Computed values

Compound & Space group & Case & Theory & Remark & Result \\
\hline
4H-SiC & P6$_{3}$mc & N–As complex (N$_{i}$–As$_{Si}$), 4H host, C1-symmetric defect of net charge 0 & RPBE at r²SCAN's lattice & - & N–C bond length at the defect 1.419 Å \\
iridium interstitial in amorphous Hf$_{2}$Si$_{2}$O$_{5}$N$_{2}$ & - & q = +1, cell-to-cell mean & PBEsol on r²SCAN geometries & not checked against measurements; a learned potential made the glass; a lower path may be missing & effective migration barrier over 10 Å, measured from the lowest site 3.34 eV \\
bixbyite In$_{2}$O$_{3}$ & - & Na substitutional on In (NaIn), In site with 6 O ligands, mean bond length 2.19 Å, net spin moment 1 μB when the charge is +1 and 0 μB when it is 0 & HSE06 + one-dimensional multiphonon theory & the same atoms are lower as another defect; the carrier changes its orbital on the way; the host also self-traps holes; from an extrapolated curve; such values missed their lab check badly, and real capture can be far faster & hole trapping cross-section at room temperature, direct multiphonon mechanism, trap charge 0 before capture 1.1e-15 cm²; hole trapping cross-section at 150 K, direct multiphonon mechanism, trap charge 0 before capture 7.9e-16 cm²; hole trapping cross-section at 450 K, direct multiphonon mechanism, trap charge 0 before capture 1.3e-15 cm²; hole trapping coefficient at room temperature via direct multiphonon emission, trap charge state 0 prior to capture 5.8e-09 cm³/s; apparent activation energy E$_{σ}$ for hole capture at charge 0, from the cross-section near 300 K 0.01 eV \\
the reaction N2H4* → NH2NH* + H* on Ru(0001) precovered with 1.9 (MeCp) per nm² & - & 1.59 nm² cell & harmonic transition-state theory on r²SCAN+rVV10//rev-vdW-DF2 & the same calculation in rev-vdW-DF2 missed its lab check on clean surfaces' barriers; any barrier to entering the layer is left out & log10 of the reactive sticking coefficient at 300 °C, neglecting site blocking by the layer 0.0 \\
NF$_{3}$/aminated m-HfO$_{2}$(001) (3.8 μ-NH$_{2}$ and 3.8 μ-OH per nm²) & - & not dissociated, surface concentration 0.95E14 cm-2 & RPBE-D3//r²SCAN+rVV10 & not checked against measurements; the surface is metastable, as it has a lower form; at best metastable, as a reacted form is lower in r2SCAN+rVV10 & binding energy to the surface (negative if bound) -0.12 eV \\
reaction SiH$_{3}$OCH$_{3}$* → SiH$_{2}$OCH$_{3}$* + H* on Si-terminated ZrSi$_{2}$(021) (axes c < a < b) & - & - & harmonic transition-state theory on r²SCAN+rVV10//rev-vdW-DF2 & the same calculation in rev-vdW-DF2 missed its lab check on barriers & base-10 logarithm of the forward reaction rate constant in s⁻¹ at 200 °C 9.4; base-10 logarithm of the forward reaction rate constant in s⁻¹ at 300 °C 10.2; base-10 logarithm of the forward reaction rate constant in s⁻¹ at 400 °C 10.8; log10 of the reverse rate constant in s⁻¹ at 300 °C, per site at unit coverages -0.7; log10 of the reactive uptake coefficient per gas-surface collision at T = 300 °C -0.1 \\
alpha-Al$_{2}$O$_{3}$ & R$\bar{3}$c & vacancy–C complex (VAl–CAl), charge 0, spin 1, about C1 symmetry, nucleus: O with 4 Al at 1.86 to 2.04 Å, 9.98 Å from the atom with the most spin & HSE & the ground state is unsure & Fermi contact hyperfine coupling a$_{iso}$ of ¹⁷O -13.7 MHz; ¹⁷O dipolar hyperfine coupling T (A∥ = a$_{iso}$ + 2T) -11.1 MHz; ¹⁷O quadrupole coupling constant 3.16 MHz; asymmetry parameter of the electric-field-gradient (EFG) tensor 0.59; spin density integrated over the atom's Voronoi cell 0.126 electrons; integrated s spin density inside the atomic PAW sphere 0.004 electrons \\
reaction Si2Cl6* → SiCl2SiCl3* + Cl* on Si-terminated PtSi(011) (axes b < a < c) precovered with 3.8 PF3 per nm² & - & slab cell with a surface area of 1.58 nm² & harmonic transition-state theory on r²SCAN+rVV10//rev-vdW-DF2 & the same calculation in rev-vdW-DF2 missed its lab check on clean surfaces' barriers; the layer has a lower arrangement that the search missed; the surface itself rearranges; DFT didn't follow the whole path; may be too fast, as any rise to the separated fragments isn't counted & base-10 logarithm of the forward reaction rate constant in s⁻¹ at 200 °C 3.8; base-10 logarithm of the forward reaction rate constant in s⁻¹ at 300 °C 5.1; base-10 logarithm of the forward reaction rate constant in s⁻¹ at 400 °C 6.0; log10 of the reactive sticking coefficient at 300 °C, neglecting site blocking by the layer -7.4 \\